Simulation summary

orthorhombic InGa2Al2Sb5 [Imm2, No. 44], (100)-plane biaxial strain: +1%
functional: MACE-MPA-0 (machine-learned potential)
average volume per atom: 31 Å³/atom

rhombohedral CdGePBi [R3m, No. 160]
functional: SevenNet-l3i5 (machine-learned potential)
average volume per atom: 26 Å³/atom

CoBr2, two-dimensional crystal, biaxially strained in plane by +1.5%
functional: DFT (PBE)
largest on-site spin moment: 2.457 μ_B

Heusler VFe2Al
functional: revPBE
average volume per atom: 12 Å³/atom

tetragonal Ta2Te [P4/nmm, No. 129]
functional: SCAN
remark: doubtful: it includes the strain energy of another functional's geometry
E_form: -0.2 eV/atom

tetragonal W4VN5 [I4/m, No. 87]
functional: DFT (PBEsol)
calculated electronic band gap: 0.0 eV

cubic NiMo2 [Fm-3m, No. 225]
functional: SevenNet-0 (machine-learned potential)
E_form: 0.5 eV/atom

MnZnS2 [P-3m1]
functional: PET-OMat-S (machine-learned potential)
remark: not the ground state
lowest optical phonon frequency at Γ (imaginary shown as negative): 55.00 cm⁻¹

rhombohedral Y3ScO6 [R3, No. 146], (10-10)-plane biaxial strain: +1%
functional: r2SCAN meta-GGA
remark: doubtful
m_e*: 0.75 mₑ

tetragonal PbTiO3 [P4mm, No. 99]
functional: DFT (PBE)
static relative permittivity: 33
observed: static permittivity = 190 (perovskite, practical ceramic, possibly modified)

trigonal TaRuCN [P3m1, No. 156]
functional: DFT (PBE)
remark: doubtful: it includes the strain energy of another functional's geometry
E_form: -0.1 eV/atom

rhombohedral BaPb3S2Se2 [R-3m, No. 166]
functional: PET-OMAD-S (machine-learned potential)
lowest optical phonon frequency at Γ (imaginary shown as negative): 30.88 cm⁻¹

hexagonal WSn3Te8 [P-6m2, No. 187]
functional: optB88-vdW
electronic DOS in a window of about ±0.4 eV centered on the Fermi energy: 0.586 states/eV per atom

rhombohedral In2Ga3P5 [R3m, No. 160], (0001)-plane biaxial strain: -2.25%
functional: PET-OMat-S (machine-learned potential)
elastic strain energy: 11.09 meV per atom
average in-plane stress (σ_xx + σ_yy)/2 (tensile > 0): -3.568 GPa

tetragonal Zr2N [P42/mnm, No. 136]
functional: DFT (PBE)
electronic DOS in a window of about ±0.2 eV centered on the Fermi energy: 0.496 states/eV per atom
direction-averaged Drude plasma frequency: 3.927 eV
basal-plane Drude plasma energy ħω_p: 3.201 eV
intraband plasma frequency ω_p (E ∥ c): 5.077 eV
mean ρ_0 × λ over crystal directions: 14.45 10⁻¹⁶ Ω m²
ρλ perpendicular to the c-axis: 21.63 10⁻¹⁶ Ω m²

rhombohedral Cd2PI [R3m, No. 160], (0001)-plane biaxial strain: -0.5%
functional: DFT-LDA
average volume per atom: 30 Å³/atom

hexagonal Rb5CuSe3 [P-62m, No. 189], (11-20)-plane biaxial strain: +3%
functional: DFT (PBE)
remark: doubtful: the gap is so narrow that the bands may be inverted
hole effective mass (harmonic mean over directions): 2.868 mₑ

monoclinic Ge5Sn [P2/m, No. 10]
functional: SevenNet-l3i5 (machine-learned potential)
average volume per atom: 26 Å³/atom

trigonal SnGe3Si8 [P3m1, No. 156]
functional: DFT (PBEsol)
average volume per atom: 22 Å³/atom

hexagonal Li6MgO4 [P63mc, No. 186]
functional: rigid-ion Morse (force field)
lowest optical phonon frequency at Γ (imaginary shown as negative): -95.30 cm⁻¹

cubic WSe3 [Pm-3m, No. 221]
functional: DFT (PBE)
remark: without LO-TO splitting
ω_max(Γ): 227 cm⁻¹

Sn2ZrTiO6 [Pmm2], on the lattice of Pb2ZrTiO6
functional: DFT (PBE)
calculated electronic band gap: 1.5 eV

tetragonal Cd4HgTe5 [I-4, No. 82], (001)-plane biaxial strain: +1%
functional: Stillinger-Weber (force field)
average volume per atom: 34 Å³/atom

hexagonal BaCuP [P63/mmc, No. 194], uniaxial strain ε = +1% along [0001]
functional: DFT-LDA
average volume per atom: 22 Å³/atom